Formula, Symmetry, System, Theory, Remark, Result
Rh substituting for one Mo atom at a depth of 3.1 Å in Si-terminated tetragonal MoSi2(112), -, -, r2SCAN+rVV10 on rescaled rev-vdW-DF2 geometries, the same calculation in rev-vdW-DF2 missed its lab check on pure metals, "substitution energy E_sub (Rh on the Mo site, elemental solid reference states) 0.31 eV; seg. energy (ref. like site at depth 5.0 Å, negative favors this site) -0.30 eV"
hydrogen-passivated Si(100)-2×1 surface with one hydrogen atom on each dimer atom, -, "etch step (*Si)2(*SiH)SiH + HCl(g) → (*Si)2SiHCl + *SiH2 (HCl breaking the Si-Si dimer bond; doped with As; As in place of a subsurface Si, two bonds from the site), 1.18 nm² cell", transition-state theory on rev-vdW-DF2//r2SCAN+rVV10, "r2SCAN+rVV10 missed its lab check on barriers; a state is metallic, and so sensitive to the k-mesh; for very heavy doping, and the dopant's effect is uncertain by about 0.1 eV", "base-10 logarithm of the reaction rate in s⁻¹ per unoccupied site, starting from the gaseous reactant at 1 Torr and 25 °C -10.8; base-10 logarithm of the reaction rate in s⁻¹ per unoccupied site, starting from the gaseous reactant at 1 Torr and 250 °C -4.4; base-10 logarithm of the reaction rate in s⁻¹ per unoccupied site, starting from the gaseous reactant at 1 Torr and 600 °C -0.9; log₁₀ of the surface reaction rate constant k (s⁻¹) from the adsorbed state at 25 °C -4.0"
aqueous etch step in which acetic acid breaks the Si-O bond of the SiO2 model cluster Si(OH)2F-OSiH3, -, "3 further explicit waters, etchant at 1 mol/L, associative path", r2SCAN-D4/SMD//B3LYP-D4, this method missed its lab check; the change with temperature is unreliable, base-10 logarithm of the per-bond Eyring rate in s⁻¹ at 80 °C and an etchant concentration of 1 mol L⁻¹ 0.4
C-type scandia, -, "O-vacancy-assisted migration of O-site C, path: the lowest for long-range travel, charge 0", r2SCAN meta-GGA, not checked against measurements, migration barrier 2.44 eV
dissociation of adsorbed CH3C(CH2)CC(CH2)CH3 into adsorbed CH3C(CH)CC(CH2)CH3 and H on Ru(10-11), -, -, optB88-vdW//rev-vdW-DF2, the same calculation in rev-vdW-DF2 missed its lab check, forward activation barrier from the adsorbed reactant 0.27 eV
single-silanol-terminated (101) surface of α-cristobalite SiO2 with a hydroxyl density of 4.9 nm⁻², -, "etch step (*O)3SiF + H2S(g) → (*O)2SiF(SH) + *OH (H2S breaking the Si-O back bond), 1.63 nm² cell", r2SCAN+rVV10, -, "highest occupied orbital energy of the initial slab on the absolute vacuum scale -8.21 eV; E_LUMO − E_vac of the slab before reaction -1.53 eV; μ⊥(TS) − μ⊥(initial surface) per cell, positive toward the vacuum 0.02 e Å"
low-density a-InGaZnO4 (ρ = 4.75 g/cm³), -, "Ga atom (bonded to 4 O; 3.52 Å from the defect) at interstitial H (charge -1; as H on metal; nearest metals In at 1.7 Å, Ga at 2.8 Å, Ga at 3.5 Å and Zn at 3.7 Å)", r2SCAN meta-GGA, such values missed their lab check; a learned potential made the glass; usually not the lowest form at this charge, ⁷¹Ga quadrupole coupling C_Q (eQV_zz/h) -21.1 MHz; electric field gradient asymmetry parameter 0.58
ruthenium monosilicide, Pm-3m, Ni at the Si position, r2SCAN meta-GGA, it's magnetic in only some functionals, "relaxation volume in a 216-site supercell -1.7 Å³; distance from the point-defect atom to the closest ruthenium atom 2.57 Å; net atomic charge of the Ni defect atom from Bader analysis 0.19 e; m_loc(Ni defect), sign relative to the total moment of the cell 0.80 μB"
"(10-10)-cut slab of B4 (wurtzite, P63mc) GaN with 6 cationic layers and vacuum on both sides", -, "2×1 cell, with 3 H2O taken up on each face per 33 Å² cell", r2SCAN+rVV10, not checked against measurements, longitudinal surface stress along the 6.37 Å edge of the surface cell (negative if compressive) 0.45 N/m; surface stress τ transverse to the 6.37 Å unit-cell edge (τ > 0 tensile) 0.30 N/m; magnitude of the surface shear stress along the 6.37 Å cell edge 0.02 N/m
bare Mo(110) surface, -, "reaction Ru(tmm)(CO)3 → C7H5O3Ru* + H* (by C-H scission; Ru(tmm)(CO)3 = tricarbonyl(trimethylenemethane)ruthenium) at a full inhibitor layer of aniline (bound by aniline → C6H6N* + ½ H2; 2.6 per nm²), 1.54 nm² cell, gas at 10 Pa", transition-state theory on optB88-vdW//r2SCAN+rVV10, "not checked against measurements; the inhibitors move aside, over an unknown barrier; with estimated vibrations", "lg(k/s⁻¹) for the reaction starting from the adsorbed state, 250 °C -12.7"
Ti(HF)(NH)F3 on N/Ti-terminated TiN(100), -, -, r2SCAN+rVV10//rev-vdW-DF2, "the same calculation in rev-vdW-DF2 missed its lab check; some starts fell apart, so it may be short-lived", "formation energy (reference phases: Ti(s), HF(g), NH3(g), H2(g)) -8.87 eV"
wurtzite AlN co-doped with Ca (16.7% of cation sites) and Si (16.7% of cation sites), -, "(0001) film at 0% biaxial strain, one quasi-random Al32Ca8Si8N48 cell, single domain", DFT (PBEsol), the same calculation in r2SCAN+rVV10 missed its lab check, "piezoelectric charge constant d33,f of a clamped film, perpendicular to the film plane 4.31 pm/V"
gas-phase dissociative ionization e⁻ + HfCpCl → HfCp + Cl⁺ + 2 e⁻, -, -, CCSD(T)//ωB97X-D3(BJ), not checked against measurements; a ground state's spin is unsure; spin-contaminated, 0 K thermochemical limit for the reaction 18.22 eV
BCl adsorbate on Ir(111), -, -, rev-vdW-DF2, -, net Bader charge of the adsorbate 0.22 e; ΔΦ upon adsorption (1 adsorbate per 1.03 nm²) 0.06 eV; highest adsorbate normal-mode frequency (harmonic approximation) 906 cm^-1
"AlN(10-10), with one NH2 on each top Al and one H on each top N", -, "band of the scissor of NH2 bonded to Al (6 modes per cell) at the reacting site before the step N-H* + HfCl4 → N-HfCl3* + HCl, 0.9 nm² cell", DFT (PBEsol), "not checked against measurements; rough, from few k-points", sum of the two in-plane components of the infrared intensity per cell 10 km/mol
an isolated pair of neutral Si and Ni atoms, -, "lowest electronic state found, relative to the separate atoms", scalar-relativistic r2SCAN, not checked against measurements, V(r = 1.1 Å) 30.40 eV; V(r = 1.2 Å) 18.01 eV; V(r = 1.3 Å) 10.27 eV; V(r = 1.4 Å) 5.066 eV; V(r = 1.5 Å) 1.653 eV; V(r = 1.6 Å) -0.532 eV
neutral F atom interacting with a neutral V atom in vacuum, -, "lowest electronic state found, relative to the separate atoms", scalar-relativistic CCSD(T), not checked against measurements, V(r = 0.125 Å) 10251.0 eV; V(r = 0.15 Å) 7469.6 eV; V(r = 0.25 Å) 2661.0 eV; V(r = 0.3 Å) 1767.0 eV; V(r = 0.35 Å) 1240.4 eV; V(r = 0.4 Å) 898.1 eV
Si-O bond-breaking reaction in wet etching of As-doped oxide (modeled as a Si(OH)3-OAs(OH)2 cluster) by aqueous HF2⁻, -, "3 further explicit waters, etchant at 1 mol/L, associative path", LC-ωPBE-D3(BJ)/SMD//B3LYP-D4, this method missed its lab check, "G_rel of the product complex (25 °C, reference: infinitely separated reactants) 5.7 kJ/mol"
substitutional In on the Sn site in a freestanding puckered SnS monolayer, -, -, rev-vdW-DF2, one charge is never the lowest in HSE06 (negative U); such values missed their lab check, (+/0) thermodynamic transition level above the valence band edge 0.63 eV; (+/0) thermodynamic transition level below the conduction band edge 0.88 eV; (+1/0) charge transition level relative to the vacuum level -4.16 eV; (0/−) thermodynamic transition level above the valence band edge 0.53 eV; (0/−) thermodynamic transition level below the conduction band edge 0.97 eV; (0/-1) charge transition level relative to the vacuum level -4.26 eV
R3m InGaZnO4 with Si substituted for 6.25% of the Ga atoms (7.7×10²⁰ cm⁻³), -, "crystal with Ga and Zn in separate layers, periodic array of neutral dopants, at the undoped r2SCAN lattice, no spin-orbit coupling", r2SCAN meta-GGA, the same calculation in HSE06 missed its lab check, computed doping-induced change in the separation of the host-like conduction and valence band edges -0.002 eV
gaseous tetrakis(trifluorophosphine)nickel (Ni(PF3)4), -, "P atom (bonded to 3 F and Ni; one of 4 alike), isolated molecule", PBEsol ΔSCF on r2SCAN+rVV10 geometries, "its lab check passed, but lacked some of these elements", "P 2p3/2 binding energy (referenced to the vacuum level, calibrated to one measured line) 140.87 eV; XPS chemical shift of P 2p3/2 vs. P bonded to 3 H in PH3(g) 3.83 eV"
"dissociative attachment (e + TiBr → Ti⁻ + Br, gas phase)", -, -, ωB97M-V//ωB97X-D3(BJ), "not checked against measurements; includes a large, rough spin-orbit shift", 0 K thermochemical limit for the reaction 3.55 eV
interstitial H in a non-crystalline In-Ga-Zn mixed oxide (In:Ga:Zn = 2:1:2 by moles of metal), -, "161-atom sample no. 6, Fermi level at the conduction band minimum, against ½H2", HSE06 hybrid DFT, "a learned potential made the glass; the activation energy is too high, to judge by measurements", ΔEf(min) + ΔEm(long-range) for charge state +1 0.25 eV
scandium monosilicide, Cmcm, "randomly placed Si vacancies, 6.2 per 100 lattice sites, or 12% of the Si sites, atoms at rest, averaged over directions", r2SCAN + Kubo-Greenwood on PBEsol geometries, "not checked against measurements; run without spin, though such a defect may be magnetic", residual (zero-temperature) resistivity 124 μΩ-cm; residual resistivity per unit defect concentration 20 μΩ cm per % of sites
Cu, Fm-3m, V on Cu's site at the extrinsic stacking fault on (111), r2SCAN meta-GGA, not checked against measurements, "E_seg at the site nearest the fault plane, negative for binding -0.002 eV; E_seg at the most stable site near the fault, negative for binding -0.006 eV"
a-InGaZnO (In:Ga:Zn = 1:1:2), -, "In atom (bonded to 5 O; 2.74 Å from the defect) at interstitial H (charge +1; as a hydroxyl; nearest metals In at 2.5 Å, Zn at 2.5 Å, In at 2.7 Å, In at 2.7 Å and Zn at 2.7 Å)", r2SCAN meta-GGA, "such values missed their lab check, which had only other elements; a learned potential made the glass; the sign means little, as η is near 1", C_Q (e²qQ/h) of ¹¹⁵In -185 MHz; electric field gradient asymmetry parameter 0.91
gas-phase formation of Al(HCOO)Cl2 and HCl from AlCl3 and HCOOH by protonolysis, -, -, ωB97X-D3(BJ), -, "singlet TS entropy relative to isolated reactants (T = 298 K, p = 1 bar) -154.5 J/(mol K); zero-point energy correction to the activation enthalpy from separated reactants (singlet pathway) -5.3 kJ/mol"
amorphous HfO2 bearing 6.7 OH groups per square nanometer, -, "C atom (bonded to O and 2 C, and to O of the surface) of intact adsorbed acetone, coverage 0.84 per nm²", HSE06 ΔSCF on r2SCAN+rVV10 geometries, "not checked against measurements; one small patch, and a learned potential made the glass; a bond of the surface opens", core-level C 1s binding-energy shift (relative to C bonded to O and 2 C in gaseous acetone) -1.16 eV
a-InGaZnO (In:Ga:Zn = 1:4:1), -, "O atom (bonded to 1 In, 2 Ga and 1 Zn at 1.89 to 2.43 Å), defect-free, quenched sample 2", LAK on r2SCAN geometries, such values missed their lab check; a learned potential made the glass, NQCC C_Q for ¹⁷O 4.93 MHz
RuAl, Pm-3m, "under a constant hydrostatic tension of 2 GPa, in shear on (110) along [001], other stresses relaxed, stress and strain counted from the hydrostatic state", r2SCAN meta-GGA, "run without spin, though a magnetic state lies lower at the highest stress; past the first instability in r2SCAN", separation of the ruthenium–aluminum neighbours most extended by the load when sheared to 21% strain 2.941 Å; separation of the ruthenium–aluminum neighbours most extended by the load when sheared to 22.7% strain 2.974 Å; separation of the ruthenium–aluminum neighbours most extended by the load when sheared to 24.5% strain 3.010 Å; separation of the ruthenium–aluminum neighbours most extended by the load when sheared to 28% strain 3.079 Å
H3PO4-aided reaction of SiF3-NH2 (SiN cluster model) with liquid water to break the Si-N bond, -, "3 further explicit waters, etchant at 1 mol/L, associative path", ωB97M-V/SMD//B3LYP-D4, "this method missed its lab check; in ωB97M-V/SMD it lies below a neighboring minimum, so is no barrier from that side", Gibbs free energy of TS2 (2 H transfers) relative to the separated reactants at 25 °C 24.1 kJ/mol
4H-silicon carbide, -, "Mg at the Si position, 4H polytype, charge -2, C3v symmetry, local vibrational mode: the highest of 4, mostly of atoms other than the defect's Mg, 2-fold degenerate", RPBE at r2SCAN's lattice, may lie within the host's longitudinal optical band, harmonic frequency 957 cm^-1